With GGA-PBE, we obtain for Ge3Sn in P-3m1 (-0.8% isotropic strain within the (0001) plane) a volume per atom of 26.5 Å3/atom.
With GGA-PBE, we obtain for AgMn14Li3 in Cm a volume per atom of 12.7 Å3/atom.
Calculations on NiCo2FeB4 in Amm2 (-1.2% [001] uniaxial strain) with PET-OMat-S (machine-learned potential) yield a volume per atom of 7.8 Å3/atom.
With GFN1-xTB (tight binding), we obtain for AlGa5As6 in P3m1 (-0.8% [1-100] uniaxial strain) a volume per atom of 23.6 Å3/atom.
With MACE-MPA-0 (machine-learned potential), we obtain for Ru2LaKO6 in I-42m (+1.5% isotropic strain within the (001) plane) a volume per atom of 12.7 Å3/atom.
Calculations on Zn4S3O in Cm (-2.4% isotropic strain within the (010) plane) with PBEsol+D3 yield a volume per atom of 16.7 Å3/atom.
With PBE+D3(BJ), we obtain for S3O4 in Pmmm a volume per atom of 16.4 Å3/atom.
Calculations on Mo3Ti3C2N4 in P-3m1 with PET-MAD-S 1.6 (machine-learned potential) yield a volume per atom of 10.2 Å3/atom.
Calculations on Cd3In2SiO8 in Cm (-1% biaxial strain in the (100) plane) with MACE-MPA-0 (machine-learned potential) yield a volume per atom of 13.4 Å3/atom.
Calculations on ZnMgO2 in P3m1 (+0.8% isotropic strain within the (0001) plane) with rigid-ion Morse (force field) yield a volume per atom of 11.9 Å3/atom.
Calculations on Pu2C3-type yttrium sesquicarbide with PET-OMat-S (machine-learned potential) yield a volume per atom of 14.0 Å3/atom.
Calculations on NbRuPb2O6 in P4/mmm with MACE-MPA-0 (machine-learned potential) yield a volume per atom of 13.5 Å3/atom.